With PET-OMat-S (machine-learned potential), we obtain for trigonal vanadium cobalt nickel silicide V2CoNi2Si4 (P3m1) a compression modulus of 156 GPa.

Calculations on tetragonal lanthanum manganese cobalt arsenide La2MnCo3As4 (P-4m2) with SevenNet-0 (machine-learned potential) yield a compression modulus of 103 GPa.